Computed values

Formula; Space group; Functional; Remark; Result
I₃Sc; R3̄, #148; RPBE//rev-vdW-DF2; not checked against measurements; "harmonic-phonon reaction free energy for formation from solid Sc and I2 gas (200 °C, 1 bar) -0.959 eV atom⁻¹; harmonic-phonon reaction free energy for formation from solid Sc and I2 gas (300 °C, 1 bar) -0.901 eV atom⁻¹; harmonic-phonon reaction free energy for formation from solid Sc and I2 gas (400 °C, 1 bar) -0.844 eV atom⁻¹"
hexagonal B₂V; -; optB88-vdW//rev-vdW-DF2; not checked against measurements; "Gibbs energy of formation, harmonic approximation, 200 °C -0.695 eV atom⁻¹; Gibbs energy of formation, harmonic approximation, 300 °C -0.691 eV atom⁻¹; Gibbs energy of formation, harmonic approximation, 400 °C -0.687 eV atom⁻¹"
monoclinic Nb6C5; C2/m; optB88-vdW//rev-vdW-DF2; not checked against measurements; "Gibbs energy of formation, harmonic approximation, 200 °C -0.655 eV atom⁻¹; Gibbs energy of formation, harmonic approximation, 300 °C -0.651 eV atom⁻¹; Gibbs energy of formation, harmonic approximation, 400 °C -0.647 eV atom⁻¹"
alpha-B₂O₃; -; rev-vdW-DF2; "not checked against measurements; has imaginary modes"; "harmonic Gibbs free energy of formation at 200 °C from α-boron and O₂ gas at 1 bar -2.188 eV atom⁻¹; harmonic Gibbs free energy of formation at 300 °C from α-boron and O₂ gas at 1 bar -2.134 eV atom⁻¹; harmonic Gibbs free energy of formation at 400 °C from α-boron and O₂ gas at 1 bar -2.080 eV atom⁻¹"